{"formula": "amorphous In-Ga oxide (In:Ga = 1:1)", "case": "O atom (bonded to 3 In and 1 Ga; 3.43 Å from the defect) at interstitial H (charge +1; as a hydroxyl; nearest metals Ga at 2.4 Å, In at 2.6 Å, Ga at 2.9 Å, In at 3.0 Å and In at 3.2 Å)", "xc": "r2SCAN", "remark": "not checked against measurements; a learned potential made the glass; without the cell's charged background, about 0.2 eV higher per unit of positive charge; with the core hole its sign may differ", "initial-state O 1s core-level shift (CLS) from the mean O binding energy in the defect-free film [eV]": 0.34, "O 1s binding energy shift in the initial-state approximation, relative to the same atom without the defect [eV]": 0.23}
{"formula": "amorphous InGaZnO4 (cooled at 270 K/ps)", "case": "O atom (bonded to 1 In, 1 Ga and 1 Zn; 2.85 Å from the defect) at an O vacancy holding one H (charge +1; as H on metal; the missing O was bonded to 2 In and 2 Zn; nearest metals Zn at 1.8 Å, Zn at 1.8 Å, In at 2.6 Å, In at 2.7 Å and Ga at 2.8 Å)", "xc": "r2SCAN", "remark": "not checked against measurements; a learned potential made the glass; without the cell's charged background, about 0.2 eV higher per unit of positive charge; with the core hole its sign may differ", "initial-state O 1s core-level shift (CLS) from the mean O binding energy in the defect-free film [eV]": -0.44, "O 1s binding energy shift in the initial-state approximation, relative to the same atom without the defect [eV]": 0.19}
{"formula": "In2O3 in the amorphous phase", "case": "O atom (bonded to 3 In; 3.55 Å from the defect) at interstitial H (charge -1; as H on metal; nearest metals In at 2.0 Å, In at 2.0 Å, In at 2.6 Å, In at 2.8 Å and In at 3.4 Å)", "xc": "r2SCAN", "remark": "not checked against measurements; a learned potential made the glass; usually not the lowest form at this charge; without the cell's charged background, about 0.2 eV higher per unit of positive charge; with the core hole its sign may differ", "initial-state O 1s core-level shift (CLS) from the mean O binding energy in the defect-free film [eV]": -0.08, "O 1s binding energy shift in the initial-state approximation, relative to the same atom without the defect [eV]": -0.22}
{"formula": "amorphous indium gallium zinc oxide with an atomic ratio of In:Ga:Zn = 2:1:1", "case": "O atom (neighbours Ga at 1.91 Å (which has 5 O), In at 2.06 Å (5 O), In at 2.09 Å (5 O)), quenched structure 1, no defects", "xc": "r2SCAN", "remark": "not checked against measurements; a learned potential made the glass", "initial-state O 1s core-level shift (CLS) from the mean O binding energy in the defect-free film [eV]": -0.04}
{"formula": "amorphous indium gallium zinc oxide with an atomic ratio of In:Ga:Zn = 3:1:2", "case": "O atom (bonded to 1 In and 3 Zn; 2.60 Å from the defect) at an O vacancy (charge +2; the missing O was bonded to 2 In and 2 Zn; nearest metals Zn at 1.9 Å, In at 2.2 Å, In at 2.3 Å, Zn at 2.5 Å and In at 3.6 Å)", "xc": "r2SCAN", "remark": "not checked against measurements; a learned potential made the glass; without the cell's charged background, about 0.2 eV higher per unit of positive charge; with the core hole its sign may differ", "initial-state O 1s core-level shift (CLS) from the mean O binding energy in the defect-free film [eV]": 0.11, "O 1s binding energy shift in the initial-state approximation, relative to the same atom without the defect [eV]": 0.61}
{"formula": "amorphous In-Ga-Zn oxide (In:Ga:Zn = 2:1:3)", "case": "O atom (bonded to 2 In, 1 Ga and 1 Zn; to 1 In, 1 Ga and 2 Zn without the defect; 2.72 Å from the defect) at an O vacancy holding one H (charge -1; as H on metal; the missing O was bonded to 2 In and 2 Zn; nearest metals Zn at 1.9 Å, In at 1.9 Å, Zn at 2.3 Å, In at 2.6 Å and Zn at 3.7 Å)", "xc": "r2SCAN", "remark": "not checked against measurements; a learned potential made the glass; it may ionize in a larger cell; metals trap two of the electrons, and in HSE06 such forms are almost never as stable as charge +1; without the cell's charged background, about 0.2 eV higher per unit of positive charge; with the core hole its sign may differ", "initial-state O 1s core-level shift (CLS) from the mean O binding energy in the defect-free film [eV]": -0.53, "O 1s binding energy shift in the initial-state approximation, relative to the same atom without the defect [eV]": 0.00}
{"formula": "amorphous indium gallium zinc oxide with an atomic ratio of In:Ga:Zn = 5:1:3", "case": "O atom (bonded to 4 Zn; 2.81 Å from the defect) at an O vacancy holding one H (charge +1; as H on metal; the missing O was bonded to 2 In and 2 Zn; nearest metals Zn at 1.7 Å, In at 2.5 Å, In at 2.7 Å, Zn at 2.8 Å and Ga at 3.1 Å)", "xc": "r2SCAN", "remark": "not checked against measurements; a learned potential made the glass; includes a lasting rearrangement of the glass; without the cell's charged background, about 0.2 eV higher per unit of positive charge; with the core hole its sign may differ", "initial-state O 1s core-level shift (CLS) from the mean O binding energy in the defect-free film [eV]": 0.33, "O 1s binding energy shift in the initial-state approximation, relative to the same atom without the defect [eV]": -0.23}
{"formula": "non-crystalline In-Ga oxide of metal composition In:Ga = 3:1", "case": "O atom (bonded to 2 In and 1 Ga; 3.94 Å from the defect) at an O vacancy (charge 0; the missing O was bonded to 3 In; nearest metals In at 1.8 Å, In at 2.2 Å, In at 2.3 Å, In at 2.8 Å and Ga at 3.8 Å)", "xc": "r2SCAN", "remark": "not checked against measurements; a learned potential made the glass; with the core hole its sign may differ", "initial-state O 1s core-level shift (CLS) from the mean O binding energy in the defect-free film [eV]": 0.15, "O 1s binding energy shift in the initial-state approximation, relative to the same atom without the defect [eV]": 0.05}
{"formula": "amorphous In-Ga-Zn oxide (In:Ga:Zn = 1:4:1)", "case": "O atom (bonded to 2 Ga and 1 Zn; 2.91 Å from the defect) at an O vacancy holding one H (charge -1; as H on metal; the missing O was bonded to 3 Ga; nearest metals Ga at 1.8 Å, Ga at 2.2 Å, Ga at 2.4 Å, Ga at 2.8 Å and Zn at 3.2 Å)", "xc": "r2SCAN", "remark": "not checked against measurements; a learned potential made the glass; it may ionize in a larger cell; metals trap two of the electrons, and in HSE06 such forms are almost never as stable as charge +1; without the cell's charged background, about 0.2 eV higher per unit of positive charge; with the core hole its sign may differ", "initial-state O 1s core-level shift (CLS) from the mean O binding energy in the defect-free film [eV]": -0.03, "O 1s binding energy shift in the initial-state approximation, relative to the same atom without the defect [eV]": -0.19}
{"formula": "a-Al2O3 on a-In3GaZn2O8", "case": "model's only O atom bonded to two Al in the amorphous Al2O3 in a stack", "xc": "PBEsol on HSE06 geometries", "remark": "atoms' shifts narrowly missed their lab check; one small model of the interface; includes this model's interface dipole", "initial-state O 1s binding energy minus the mean value inside amorphous In3GaZn2O8 [eV]": -1.48}
{"formula": "amorphous indium gallium zinc oxide with an atomic ratio of In:Ga:Zn = 1:1:4", "case": "O atom (bonded to 2 In and 2 Zn; 3.07 Å from the defect) at an O vacancy holding two H (charge +2; as one H on metal and a hydroxyl; the missing O was bonded to 2 Ga and 1 Zn; nearest metals Ga at 1.8 Å, Zn at 1.9 Å, Ga at 2.0 Å, Ga at 3.2 Å and Ga at 3.4 Å)", "xc": "r2SCAN", "remark": "not checked against measurements; a learned potential made the glass; without the cell's charged background, about 0.2 eV higher per unit of positive charge; with the core hole its sign may differ", "initial-state O 1s core-level shift (CLS) from the mean O binding energy in the defect-free film [eV]": 0.08, "O 1s binding energy shift in the initial-state approximation, relative to the same atom without the defect [eV]": -0.01}
{"formula": "non-crystalline In-Zn oxide of metal composition In:Zn = 1:5", "case": "O atom (bonded to 4 Zn; 3.34 Å from the defect) at interstitial H (charge -1; as H on metal; nearest metals Zn at 1.6 Å, Zn at 1.7 Å, Zn at 2.7 Å, Zn at 2.8 Å and In at 2.8 Å)", "xc": "r2SCAN", "remark": "not checked against measurements; a learned potential made the glass; usually not the lowest form at this charge; without the cell's charged background, about 0.2 eV higher per unit of positive charge; with the core hole its sign may differ", "initial-state O 1s core-level shift (CLS) from the mean O binding energy in the defect-free film [eV]": -0.07, "O 1s binding energy shift in the initial-state approximation, relative to the same atom without the defect [eV]": -0.17}
{"formula": "amorphous In-Zn oxide (In:Zn = 1:2)", "case": "O atom (bonded to 1 In and 3 Zn; 3.64 Å from the defect) at interstitial H (charge -1; as a hydroxyl; nearest metals Zn at 2.3 Å, Zn at 2.4 Å, Zn at 2.5 Å, In at 2.8 Å and Zn at 3.0 Å)", "xc": "r2SCAN", "remark": "not checked against measurements; a learned potential made the glass; metals trap two of the electrons, and in HSE06 such forms are almost never as stable as charge +1; without the cell's charged background, about 0.2 eV higher per unit of positive charge; with the core hole its sign may differ", "initial-state O 1s core-level shift (CLS) from the mean O binding energy in the defect-free film [eV]": 0.12, "O 1s binding energy shift in the initial-state approximation, relative to the same atom without the defect [eV]": -0.15}
{"formula": "amorphous indium gallium zinc oxide with an atomic ratio of In:Ga:Zn = 2:3:1", "case": "O atom (bonded to 1 In and 2 Ga; 3.56 Å from the defect) at interstitial H (charge -1; as a hydroxyl; nearest metals Ga at 2.5 Å, Ga at 2.7 Å, In at 2.8 Å, In at 3.0 Å and Ga at 3.2 Å)", "xc": "r2SCAN", "remark": "not checked against measurements; a learned potential made the glass; it may ionize in a larger cell; metals trap two of the electrons, and in HSE06 such forms are almost never as stable as charge +1; without the cell's charged background, about 0.2 eV higher per unit of positive charge; with the core hole its sign may differ", "initial-state O 1s core-level shift (CLS) from the mean O binding energy in the defect-free film [eV]": -0.48, "O 1s binding energy shift in the initial-state approximation, relative to the same atom without the defect [eV]": -0.02}
{"formula": "amorphous In-Ga-Zn oxide (In:Ga:Zn = 1:1:2)", "case": "O atom (bonded to 1 In, 1 Ga and 2 Zn; 3.53 Å from the defect) at interstitial H (charge +1; as a hydroxyl; nearest metals Zn at 2.5 Å, Zn at 2.6 Å, In at 2.8 Å, Zn at 2.8 Å and Zn at 2.9 Å)", "xc": "r2SCAN", "remark": "not checked against measurements; a learned potential made the glass; without the cell's charged background, about 0.2 eV higher per unit of positive charge; with the core hole its sign may differ", "initial-state O 1s core-level shift (CLS) from the mean O binding energy in the defect-free film [eV]": 0.46, "O 1s binding energy shift in the initial-state approximation, relative to the same atom without the defect [eV]": 0.02}
{"formula": "amorphous indium gallium zinc oxide with an atomic ratio of In:Ga:Zn = 1:3:2", "case": "O atom (bonded to 1 Ga and 3 Zn; 1.96 Å from the defect) at an O vacancy holding one H (charge -1; as H on metal; the missing O was bonded to 1 In, 1 Ga and 2 Zn; nearest metals Ga at 1.5 Å, Zn at 1.9 Å, Zn at 2.6 Å, In at 2.7 Å and Ga at 3.6 Å)", "xc": "r2SCAN", "remark": "not checked against measurements; a learned potential made the glass; it may ionize in a larger cell; metals trap two of the electrons, and in HSE06 such forms are almost never as stable as charge +1; without the cell's charged background, about 0.2 eV higher per unit of positive charge; with the core hole its sign may differ", "initial-state O 1s core-level shift (CLS) from the mean O binding energy in the defect-free film [eV]": -0.53, "O 1s binding energy shift in the initial-state approximation, relative to the same atom without the defect [eV]": -0.10}
{"formula": "amorphous indium gallium zinc oxide with an atomic ratio of In:Ga:Zn = 1:2:1", "case": "O atom (bonded to 1 In, 1 Ga and 2 Zn; 3.17 Å from the defect) at an O vacancy holding two H (charge 0; as two H on metals; the missing O was bonded to 1 In, 2 Ga and 1 Zn; nearest metals Zn at 1.9 Å, Ga at 2.0 Å, In at 2.2 Å, Ga at 3.0 Å and Ga at 3.2 Å)", "xc": "r2SCAN", "remark": "not checked against measurements; a learned potential made the glass; includes a lasting rearrangement of the glass; with the core hole its sign may differ", "initial-state O 1s core-level shift (CLS) from the mean O binding energy in the defect-free film [eV]": -0.40, "O 1s binding energy shift in the initial-state approximation, relative to the same atom without the defect [eV]": -0.12}
{"formula": "Ga2O3 in the amorphous phase", "case": "O atom (bonded to 3 Ga; 3.78 Å from the defect) at an O vacancy holding one H (charge +1; as H on metal; the missing O was bonded to 3 Ga; nearest metals Ga at 1.8 Å, Ga at 2.0 Å, Ga at 2.3 Å, Ga at 3.1 Å and Ga at 3.2 Å)", "xc": "r2SCAN", "remark": "not checked against measurements; a learned potential made the glass; without the cell's charged background, about 0.2 eV higher per unit of positive charge; with the core hole its sign may differ", "initial-state O 1s core-level shift (CLS) from the mean O binding energy in the defect-free film [eV]": 0.60, "O 1s binding energy shift in the initial-state approximation, relative to the same atom without the defect [eV]": -0.15}
{"formula": "amorphous In-Ga oxide (In:Ga = 1:2)", "case": "O atom (bonded to 1 In and 2 Ga; 3.78 Å from the defect) at interstitial H (charge -1; as a hydroxyl; nearest metals Ga at 2.5 Å, In at 2.6 Å, Ga at 2.6 Å, In at 2.8 Å and Ga at 2.9 Å)", "xc": "r2SCAN", "remark": "not checked against measurements; a learned potential made the glass; metals trap two of the electrons, and in HSE06 such forms are almost never as stable as charge +1; includes a lasting rearrangement of the glass; without the cell's charged background, about 0.2 eV higher per unit of positive charge; with the core hole its sign may differ", "initial-state O 1s core-level shift (CLS) from the mean O binding energy in the defect-free film [eV]": 0.23, "O 1s binding energy shift in the initial-state approximation, relative to the same atom without the defect [eV]": -0.20}
{"formula": "amorphous indium gallium zinc oxide with an atomic ratio of In:Ga:Zn = 1:3:6", "case": "O atom (bonded to 1 In, 1 Ga and 1 Zn; 3.93 Å from the defect) at interstitial H (charge -1; as a hydroxyl; nearest metals Zn at 2.4 Å, Zn at 2.4 Å, Zn at 2.6 Å, Ga at 2.7 Å and Ga at 2.8 Å)", "xc": "r2SCAN", "remark": "not checked against measurements; a learned potential made the glass; metals trap two of the electrons, and in HSE06 such forms are almost never as stable as charge +1; includes a lasting rearrangement of the glass; without the cell's charged background, about 0.2 eV higher per unit of positive charge; with the core hole its sign may differ", "initial-state O 1s core-level shift (CLS) from the mean O binding energy in the defect-free film [eV]": -0.42, "O 1s binding energy shift in the initial-state approximation, relative to the same atom without the defect [eV]": -0.08}
{"formula": "non-crystalline In-Zn oxide of metal composition In:Zn = 2:1", "case": "O atom (neighbours In at 2.13 Å (which has 5 O), In at 2.22 Å (5 O), In at 2.25 Å (5 O), In at 2.31 Å (6 O); 2.76 Å from the defect) at an O vacancy (charge +2; the missing O was bonded to 3 In; nearest metals In at 2.2 Å, In at 2.2 Å, In at 2.8 Å, In at 3.3 Å and In at 3.6 Å)", "xc": "r2SCAN", "remark": "not checked against measurements; a learned potential made the glass; includes a lasting rearrangement of the glass; without the cell's charged background, about 0.2 eV higher per unit of positive charge; with the core hole its sign may differ", "initial-state O 1s core-level shift (CLS) from the mean O binding energy in the defect-free film [eV]": 1.27, "O 1s binding energy shift in the initial-state approximation, relative to the same atom without the defect [eV]": 0.53}
{"formula": "amorphous In-Zn oxide (In:Zn = 1:1)", "case": "O atom (bonded to 2 In and 1 Zn; 2.01 Å from the defect) at an O vacancy (charge +2; the missing O was bonded to 3 In; nearest metals In at 1.9 Å, In at 2.1 Å, In at 2.6 Å, Zn at 2.9 Å and Zn at 3.3 Å)", "xc": "r2SCAN", "remark": "not checked against measurements; a learned potential made the glass; without the cell's charged background, about 0.2 eV higher per unit of positive charge; with the core hole its sign may differ", "initial-state O 1s core-level shift (CLS) from the mean O binding energy in the defect-free film [eV]": 0.31, "O 1s binding energy shift in the initial-state approximation, relative to the same atom without the defect [eV]": 0.23}
{"formula": "non-crystalline In-Zn oxide of metal composition In:Zn = 1:3", "case": "O atom (neighbours Zn at 1.93 Å (which has 4 O), Zn at 2.00 Å (4 O), Zn at 2.07 Å (3 O), In at 2.10 Å (5 O); 2.45 Å from the defect) at an O vacancy holding one H (charge +1; as H on metal; the missing O was bonded to 3 In and 1 Zn; nearest metals Zn at 2.0 Å, In at 2.1 Å, In at 2.2 Å, In at 2.7 Å and Zn at 2.8 Å)", "xc": "r2SCAN", "remark": "not checked against measurements; a learned potential made the glass; without the cell's charged background, about 0.2 eV higher per unit of positive charge; with the core hole its sign may differ", "initial-state O 1s core-level shift (CLS) from the mean O binding energy in the defect-free film [eV]": 0.48, "O 1s binding energy shift in the initial-state approximation, relative to the same atom without the defect [eV]": 0.32}
{"formula": "amorphous Ga-Zn oxide (Ga:Zn = 1:1)", "case": "O atom (bonded to 2 Ga and 1 Zn; 2.57 Å from the defect) at an O vacancy holding one H (charge -1; as H on metal; the missing O was bonded to 2 Ga and 2 Zn; nearest metals Ga at 1.3 Å, Zn at 1.8 Å, Zn at 2.1 Å, Zn at 3.2 Å and Zn at 3.4 Å)", "xc": "r2SCAN", "remark": "not checked against measurements; a learned potential made the glass; metals trap two of the electrons, and in HSE06 such forms are almost never as stable as charge +1; without the cell's charged background, about 0.2 eV higher per unit of positive charge; with the core hole its sign may differ", "initial-state O 1s core-level shift (CLS) from the mean O binding energy in the defect-free film [eV]": -0.36, "O 1s binding energy shift in the initial-state approximation, relative to the same atom without the defect [eV]": -0.08}